| compound | space group | method | result |
|---|---|---|---|
| Zr3Rh2Sn3 | P-62m | r²SCAN | interband ε_2 at 3 eV 19; interband ε_2 at 5 eV 9.5 |
| Hf3Mn2Ga | P4/mmm | r²SCAN | interband ε_2 at 3 eV 25; interband ε_2 at 5 eV 11 |
| Ag6AuBi | P4/mmm | r²SCAN | interband ε_2 at 0.5 eV 81; interband ε_2 at 0.75 eV 64; interband ε_2 at 1 eV 41; interband ε_2 at 1.25 eV 23; interband ε_2 at 1.5 eV 19; interband ε_2 at 2 eV 11 |
| ScV2Al20 | Fd-3m | r²SCAN | interband ε_2 at 0.5 eV 151; interband ε_2 at 0.75 eV 123; interband ε_2 at 1 eV 89; interband ε_2 at 1.25 eV 58; interband ε_2 at 1.5 eV 41; interband ε_2 at 2 eV 29 |
| SrPdSi | P21/c | r²SCAN | interband ε_2 at 3 eV 8.1; interband ε_2 at 5 eV 4.9 |
| CaYPtSi3 | Imm2 | r²SCAN | interband ε_2 at 3 eV 13; interband ε_2 at 5 eV 8.9 |
| CoRhAs | Pnma | r²SCAN | interband ε_2 at 0.5 eV 41; interband ε_2 at 0.75 eV 35; interband ε_2 at 1 eV 30; interband ε_2 at 1.25 eV 22; interband ε_2 at 1.5 eV 22; interband ε_2 at 2 eV 19 |
| B2 RhBe | - | r²SCAN | interband ε_2 at 3 eV 9.7; interband ε_2 at 5 eV 6.9 |
| W5Si3-type Cr5Si3 | - | r²SCAN | interband ε_2 at 0.5 eV 37; interband ε_2 at 0.75 eV 39; interband ε_2 at 1 eV 38; interband ε_2 at 1.25 eV 33; interband ε_2 at 1.5 eV 32; interband ε_2 at 2 eV 24 |
| BaNiAl4 | Pmma | r²SCAN | interband ε_2 at 3 eV 16; interband ε_2 at 5 eV 6.6 |
| Ca2Pt4Ga3 | Cmce | r²SCAN | interband ε_2 at 0.5 eV 86; interband ε_2 at 0.75 eV 65; interband ε_2 at 1 eV 51; interband ε_2 at 1.25 eV 32; interband ε_2 at 1.5 eV 24; interband ε_2 at 2 eV 15 |
| In4Sb3P | Pmm2 | r2SCAN+rVV10 | interband ε_2 at 3 eV 11; interband ε_2 at 5 eV 10 |
| Y2CuZn2 | Immm | r²SCAN | interband ε_2 at 3 eV 4.9; interband ε_2 at 5 eV 5.5 |
| HfCoSi2 | Immm | r²SCAN | interband ε_2 at 0.5 eV 62; interband ε_2 at 0.75 eV 39; interband ε_2 at 1 eV 37; interband ε_2 at 1.25 eV 25; interband ε_2 at 1.5 eV 17; interband ε_2 at 2 eV 17 |
| LiB15 | Imma | r²SCAN | interband ε_2 at 0.5 eV 0.03; interband ε_2 at 0.75 eV 0.09; interband ε_2 at 1 eV 0.07; interband ε_2 at 1.25 eV 0.33; interband ε_2 at 1.5 eV 0.77; interband ε_2 at 2 eV 2.4 |
| ScCo2NiB | P4/mmm | r²SCAN | interband ε_2 at 0.5 eV 36; interband ε_2 at 0.75 eV 33; interband ε_2 at 1 eV 26; interband ε_2 at 1.25 eV 25; interband ε_2 at 1.5 eV 30; interband ε_2 at 2 eV 23 |
| ZrNbFe4 | F-43m | r²SCAN | interband ε_2 at 0.5 eV 42; interband ε_2 at 0.75 eV 33; interband ε_2 at 1 eV 39; interband ε_2 at 1.25 eV 38; interband ε_2 at 1.5 eV 34; interband ε_2 at 2 eV 30 |
| NaTeI4 | I-4m2 | r2SCAN+rVV10 | interband ε_2 at 3 eV 12; interband ε_2 at 5 eV 0.21 |
| Pt12In3Ge | P4/mmm | r²SCAN | interband ε_2 at 0.5 eV 20; interband ε_2 at 0.75 eV 29; interband ε_2 at 1 eV 35; interband ε_2 at 1.25 eV 28; interband ε_2 at 1.5 eV 37; interband ε_2 at 2 eV 45 |
| Y5Ir4Sn | P4/mmm | r²SCAN | interband ε_2 at 3 eV 11; interband ε_2 at 5 eV 11 |
| YCo3ZnB | P6/mmm | r²SCAN | interband ε_2 at 0.5 eV 41; interband ε_2 at 0.75 eV 46; interband ε_2 at 1 eV 47; interband ε_2 at 1.25 eV 32; interband ε_2 at 1.5 eV 25; interband ε_2 at 2 eV 17 |
| Ba3Pd9SbP2 | P-3m1 | r²SCAN | interband ε_2 at 3 eV 10; interband ε_2 at 5 eV 5.4 |
| Sr2ZnGa | P21/m | r²SCAN | interband ε_2 at 0.5 eV 64; interband ε_2 at 0.75 eV 37; interband ε_2 at 1 eV 22; interband ε_2 at 1.25 eV 22; interband ε_2 at 1.5 eV 17; interband ε_2 at 2 eV 9.5 |
| Ba2RhAgGa | P4/nmm | r²SCAN | interband ε_2 at 0.5 eV 43; interband ε_2 at 0.75 eV 35; interband ε_2 at 1 eV 29; interband ε_2 at 1.25 eV 23; interband ε_2 at 1.5 eV 14; interband ε_2 at 2 eV 8.8 |
| Sc2Mg3Hf2 | Cmmm | r²SCAN | interband ε_2 at 0.5 eV 44; interband ε_2 at 0.75 eV 45; interband ε_2 at 1 eV 49; interband ε_2 at 1.25 eV 49; interband ε_2 at 1.5 eV 44; interband ε_2 at 2 eV 21 |
| In4Se | I4/m | r2SCAN+rVV10 | interband ε_2 at 0.5 eV 65; interband ε_2 at 0.75 eV 58; interband ε_2 at 1 eV 48; interband ε_2 at 1.25 eV 35; interband ε_2 at 1.5 eV 34; interband ε_2 at 2 eV 31 |
| ScZrAs2 | R-3m | r²SCAN | interband ε_2 at 3 eV 11; interband ε_2 at 5 eV 11 |
| LaCu4Au8 | I4/mmm | r²SCAN | interband ε_2 at 3 eV 11; interband ε_2 at 5 eV 5.2 |
| BaIr2P2 | C2/c | r²SCAN | interband ε_2 at 0.5 eV 26; interband ε_2 at 0.75 eV 23; interband ε_2 at 1 eV 16; interband ε_2 at 1.25 eV 17; interband ε_2 at 1.5 eV 21; interband ε_2 at 2 eV 15 |
| Tb2Cu2In | P4/mbm | r²SCAN | interband ε_2 at 3 eV 12; interband ε_2 at 5 eV 6.0 |
| La5Bi4As | I4/mmm | r2SCAN+rVV10 | interband ε_2 at 0.5 eV 6.1; interband ε_2 at 0.75 eV 11; interband ε_2 at 1 eV 12; interband ε_2 at 1.25 eV 12; interband ε_2 at 1.5 eV 11; interband ε_2 at 2 eV 9.0 |
| Mg2Zn3Ge | R-3m | r²SCAN | interband ε_2 at 0.5 eV 44; interband ε_2 at 0.75 eV 65; interband ε_2 at 1 eV 80; interband ε_2 at 1.25 eV 47; interband ε_2 at 1.5 eV 35; interband ε_2 at 2 eV 25 |